Simulation summary

Task: estimate the r2SCAN+rVV10 result for orthorhombic MgHg2Se3 [Imm2].
Answer: maximum acousto-optic figure of merit M2 for longitudinal waves 73.07 10⁻¹⁵ s³/kg, maximum Brillouin figure of merit n⁷p²/(ρv) 788.3 10⁻⁹ m² s/kg, mean refractive index change per unit pressure -19.47 10⁻³ per GPa and stress-optical constant C_max 34.9 per TPa

Q: What does HSE06 give for orthorhombic YAlN2 [Pna21]?
A: The formation enthalpy is -1.48 eV per atom.

Q: What does Boltzmann equation in the hybrid HSE06, with Ag's mass set to 63.5 give for AgZn2GaSe4 [I-42m] (temperature: 300, grain: 20, mass of: Ag, mass: 63.5)?
A: The ⟨κl⟩ (300 K, BTE, HSE06, one element assigned a different mass) is 4.76 W/mK, the phonon thermal conductivity κph in the best heat-conducting direction at 300 K from HSE06 Boltzmann transport, with the mass of one atomic species altered is 4.80 W/mK, the smallest eigenvalue of κ_lat (HSE06, phonon BTE, T = 300 K, one element's mass altered) is 4.70 W/mK, the HSE06 BTE anisotropy factor of κ_lat (max/min over directions) at T = 300 K with the mass of one atomic species changed is 1.02, the average κL without isotope scattering at 300 K (HSE06 BTE, one element's mass modified) is 4.83 W/mK and the average phonon linewidth-to-frequency ratio at 300 K from the HSE06 Boltzmann transport equation with the mass of one element altered is 1.70 %.

Task: estimate the r2SCAN+U result for Li2MnF6 [P42/mnm].
Answer: calculated density 3.34 g/cm3 and energy above the lowest-energy combination of other phases -82 meV atom⁻¹

Task: estimate the G0W0@r2SCAN result for orthorhombic ZrNiB4 [Cmmm].
Answer: hot-electron lifetime at 2 eV (G0W0) 8.3 fs, hot-electron inelastic mean free path at 2 eV calculated with G0W0 4.1 nm, hot-electron inelastic mean free path at 5 eV calculated with G0W0 1.2 nm, τh at 2 eV (G₀W₀) 4.4 fs and hole IMFP at 2 eV (G0W0) 1.0 nm

Q: What does r2SCAN+U give for monoclinic Li5Ni5Sn2O12 [C2] (remark: without LO-TO splitting)?
A: The top zone-centre optical mode is 632 cm-1.

Task: estimate the anisotropic Eliashberg theory in r2SCAN result for tetragonal NiZnAl4 [I41/amd].
Answer: r2SCAN superconducting critical temperature from the anisotropic Eliashberg equations with any spin–orbit coupling (SOC) correction applied 0.0 K

Q: What does r²SCAN give for columbite CdNb2O6?
A: The net spin moment is 0.00 μB per atom.